Computed values

Formula  System  Theory  Remark  Distance from the W solute to the nearest Ru atom [Å]  Distance from the W solute to the nearest Al atom [Å]  net atomic charge of the W solute (Bader) [e]  W solute Voronoi volume [Å3]
W substituting for Al at the RuAl(110)/Si-terminated 3C-SiC(111) coincidence interface  most stable site, one solute atom per 1.64 nm², matched at 13:20 surface cells, rotated by 16.1°, SiC strained by 0.8% and -1.3%  r²SCAN  an idealized interface, with no sites tried inside the SiC; the host has moments that may be an artifact  2.57  2.88  0.91  13.5